Simulation summary

At the DLPNO-CCSD(T)/CBS//B3LYP-D4 plus ωB97M-V/SMD solvation with no outer waters and a literature proton hydration energy level, the aqueous equilibrium [VO2Cl(OH)]⁻ ⇌ [VO3Cl]²⁻ + H⁺ (remark: the same calculation in ωB97M-V/SMD missed its lab check; the method's mean absolute error on like measurements is 4.4 log units; a large T1 diagnostic) shows an acid ionization constant (pK_a) at 25 °C of 13.6.
At the ωB97M-V/SMD//B3LYP-D4 with no outer waters and a literature proton hydration energy level, the dissociation of aqueous [Ni(C3H4N2)(H2O)5]²⁺ into [Ni(C3H4N2)(OH)(H2O)4]⁺ and H⁺ (ligand, in any protonation state: imidazole) (remark: this method missed its lab check; the method's mean absolute error on like measurements is 4.1 log units) shows an acid ionization constant (pK_a) at 25 °C of 12.0 and a standard reaction free energy ΔG° at 25 °C of 68.5 kJ mol⁻¹.
At the vdW-DF2 level, Ti(OMe)4 adsorbed on bare RuAl(110) (undissociated, 1.00 molecules/nm²) shows a minimum Ti-Ru distance between adsorbate Ti and surface Ru of 2.47 Å.
At the CCSD(T)//ωB97X-D3(BJ) level, gaseous Pt(CO) (name: carbonylplatinum) shows an IP_ad of 9.30 eV.
According to ωB97M-V/SMD//B3LYP-D4, the aqueous cleavage of the Si-O bond of Si(OH)F2-OSiH3 (a cluster model of SiO2) by HF2⁻ (2 further explicit waters, etchant at 1 mol/L, associative path) (remark: this method missed its lab check) has a gas-phase electronic term ΔE‡_gas of the Gibbs energy of activation at 25 °C of 92.6 kJ mol⁻¹, a solvation part of ΔG_act (continuum model, T = 25 °C) of -47.5 kJ mol⁻¹, a ZPE part of the Gibbs barrier (25 °C) of -10.2 kJ mol⁻¹, a thermal enthalpy contribution to the Gibbs free energy of activation at 25 °C of -4.5 kJ mol⁻¹ and a −TΔ‡S (25 °C) of 9.1 kJ mol⁻¹.
According to r2SCAN+rVV10, polar orthorhombic (Pca21) Hf0.5Zr0.5O2 with Fe on 12.5% of the cation sites and compensating vacancies on 3.12% of the O sites (no applied stress, one SQS realization with cell contents Hf14Zr14Fe4O62) has a cell volume divided by the number of cation sites of 33.31 Å^3, a mean polar off-site displacement of the anion sublattice from fluorite of 0.216 Å and a N↑ − N↓ spin moment per cell, starting from parallel spins of 20 μB.
According to DFT (PBEsol), the Ruddlesden-Popper phase Sr4Ti3O10 with 4 Ca substituted for Sr in a cell of 2 formula units (lowest arrangement found, stress-free, space group Aea2, the ideal Ruddlesden-Popper cell's axes a ≤ b) (remark: not checked against measurements; the Ruddlesden-Popper cell can't hold tilts that may lower it; the cell is polar, so this may be a frozen ferroelectric's response; includes local shifts around the defects) has a formal-charge ionic polarization of 13.6 μC cm⁻².
At the ωB97M-V//ωB97X-D3(BJ) level, the gas-phase dissociation Ge(OAc)2⁻ (rearranged) → Ge(OAc)⁻ (rearranged) + OAc (remark: not checked against measurements) shows a dissociation energy D_0 of 4.21 eV.
At the HSE06 on r2SCAN+rVV10 geometries level, a vacancy of Li at the 180° domain wall on (11-20) in R3c LiNbO3 (the Y wall, charge -1, defect at (0.25, 0.25, 0.25) of the non-polar parent's rhombohedral cell, one defect per 82 Å² of wall) (remark: not checked against measurements; uncorrected for its images' field, which can attract the wall) shows an activation energy of the single wall step that crosses the defect, taken in the easier direction of 0.082 eV, a domain-wall step barrier through the defect, harder direction of 0.143 eV, a ΔE_barrier for the DW to pass the defect, overall, easier direction of 0.315 eV and an overall energy barrier for the domain wall to pass the defect, harder direction of 0.318 eV.
According to B2GP-PLYP-D3(BJ)//ωB97X-D3(BJ), the gas-phase dissociative electron attachment e⁻ + GeH2(iBu) → GeH(iBu) + H⁻ (remark: not checked against measurements) has an E_th (thermochemical, 0 K) of 1.83 eV.
At the rev-vdW-DF2 level, the reaction Ti(CH3CH(CH3)O)2* → Ti(CH3CH(CH3)O)(CH3C(CH3)O)* + H* on Si-terminated C54-TiSi2(111) (remark: this method missed its lab check; the barrier may be too low, as DFT didn't follow the whole path) shows a barrier height from the adsorbed reactant to the transition state of 1.18 eV.
According to ωB97M(2)//PBE0-D3(BJ), the gas-phase reaction SiH2Me2 + H2O → SiH2Me(OH) + CH4 has a reaction enthalpy ΔH_r at T = 298 K of -94.7 kJ mol⁻¹.
At the PBEsol on HSE06 geometries level, the V_{O} defect in ferroelectric orthorhombic HfO2 (q = -1, S = 1/2, 4-fold coordinated O site with a mean Hf–O distance of 2.18 Å, approximate C1 symmetry) (remark: the electron may be partly the host's own) shows an integrated spin density summed over all Hf sites of 0.69 electrons and an integrated spin density summed over all O sites of 0.31 electrons.
At the rev-vdW-DF2 level, the reaction Al(CH3CH(CH2)CH3)* + H* → Al* + CH3CH(CH3)CH3* on Al-terminated Al3Ti(110) (remark: this method puts whole depositions too far uphill) shows a reaction energy for separately adsorbed reactants and products of -0.05 eV.
According to rev-vdW-DF2//r2SCAN+rVV10, the reaction O-H* + Ru(chd)(CO)3 → O-Ru(CO)3(chd·H)* (Ru(chd)(CO)3 = tricarbonyl(1,3-cyclohexadiene)ruthenium) on a-MoO3 with 4.1 OH/nm² (Mo native oxide model) (supercell area of 1.46 nm²) (remark: not checked against measurements; one patch of a glass that a learned potential made) has a ΔE, separated reactants → adsorbed products of -0.87 eV.
According to RPBE//r2SCAN+rVV10, the reaction O-H* + AlMe2Cl → O-AlMeCl* + CH4 (first ligand exchange) on α-Al2O3(0001), hydroxylated, 15.3 bridging OH groups/nm² (surface supercell of 1.37 nm²) (remark: not checked against measurements) has an adsorption energy before reaction, E(adsorbed) − E(separated) of -0.66 eV, a net reaction energy including product desorption, from separated reactants to separated products of -1.70 eV, an energy of the separated products relative to the separated reactants, at the best site found of -2.02 eV, an energy of the adsorbed products relative to the separated reactants, before desorption of -1.61 eV and an E_des (product) of -0.09 eV.
At the HSE06 (partly with r2SCAN force constants) + T-matrix and Boltzmann transport level, the Zn_{i} defect in cubic C [Fd-3m, No. 227] (net charge +2 per defect, number density 1 x 10^20/cm^3, scattering by free charge carriers excluded) (remark: the same calculation in r2SCAN missed its lab check on dopants that give free carriers; may not be converged in the phonon mesh; from a small supercell, whose images affect the defect strongly) shows a lattice thermal conductivity at 300 K with a boundary scattering length of 20 nm of 55.2 W/(m K), a lattice thermal conductivity at 300 K with a boundary scattering length of 100 nm of 124 W/(m K) and a lattice thermal conductivity at 300 K with a boundary scattering length of 1000 nm of 197 W/(m K).
At the r2SCAN-D4//ωB97X-D3(BJ) level, the gas-phase dissociative ionization e⁻ + styrene → C8H7 (SMILES [CH]=Cc1ccccc1) + H⁺ + 2 e⁻ shows an E_th (thermochemical, 0 K) of 18.10 eV.
According to RPBE, WSi2 [I4/mmm] (C11b structure, under a constant hydrostatic tension of 2 GPa, in shear on (110) along [1-11], other stresses relaxed, stress and strain counted from the hydrostatic state) has a shear stress based on instantaneous area at a shear strain γ of 1.4% of 2.50 GPa, a shear stress based on instantaneous area at a shear strain γ of 3.5% of 6.18 GPa, a shear stress based on instantaneous area at a shear strain γ of 7% of 11.8 GPa, a shear stress based on instantaneous area at a shear strain γ of 10.5% of 16.6 GPa, a shear stress based on instantaneous area at a shear strain γ of 14% of 20.5 GPa and a shear stress based on instantaneous area at a shear strain γ of 17.5% of 23.4 GPa.
At the r2SCAN meta-GGA level, interstitial H in amorphous In-Ga-Zn oxide (In:Ga:Zn = 2:1:1) (charge +1, as a hydroxyl whose O is bonded to In at 2.17 Å, In at 2.29 Å, In at 2.37 Å, with the next O 1.89 Å from H) (remark: a learned potential made the glass; this method's wavenumbers just missed their lab check) shows a harmonic O-H stretching frequency of 3342 cm-1, an oxygen–hydrogen bond length of 0.986 Å and a Bader charge of the hydrogen atom of 0.60 e.
At the r2SCAN+rVV10 level, one CH4 molecule in Si36O75H6 model of amorphous SiO2 with a 1:6 OH-to-Si ratio (TS geometry at one supercell's bottleneck, centred 0.54 Å from the nearest atom of the empty host, with a closest H–O contact of 2.27 Å) (remark: the glass is a bond-switching model) shows an ω_harm of the guest (13th highest mode, fixed host) of 200 cm-1 and an ω_harm of the guest (14th highest mode, fixed host) of 140 cm-1.
At the r2SCAN+rVV10 level, one N2 molecule in Si3N4 (amorphous) (min.-energy site, 1 cell, d(center–nearest atom) = 2.61 Å in pristine glass, min. contact d(N···Si) = 2.21 Å) (remark: not checked against measurements; a learned potential made the glass; for the intact gas, which may also react with the glass) shows a solution energy E_sol (gas-phase reference, negative = bound) of 0.57 eV and a solution-energy zero-point correction ΔE_ZPE of 0.08 eV.
At the ωB97M-V/SMD//B3LYP-D4 level, the hydrolysis of the Si–H bond of the silicon cluster model SiH(SiH3)2-H in water (extra explicit H2O: 2, medium: pure water, mechanism: direct with no adduct) (remark: this method missed its lab check) shows a gas-phase electronic term ΔE‡_gas of the Gibbs energy of activation at 25 °C of 103.6 kJ mol⁻¹, a solvation part of ΔG_act (continuum model, T = 25 °C) of -3.4 kJ mol⁻¹, a ZPE part of the Gibbs barrier (25 °C) of -0.9 kJ mol⁻¹, a thermal enthalpy contribution to the Gibbs free energy of activation at 25 °C of -6.4 kJ mol⁻¹ and a −TΔ‡S (25 °C) of 52.9 kJ mol⁻¹.
At the r2SCAN+rVV10 level, silicon (111), monolayer hydrogen-terminated (one H per top Si atom), after 5.2 H per nm² are replaced by bromine (cell area 1.15 nm²) (remark: this method missed its lab check on level shifts) shows a ΔE_vac vs. the unmodified surface (referenced to the potential deep in the slab) of 0.70 eV.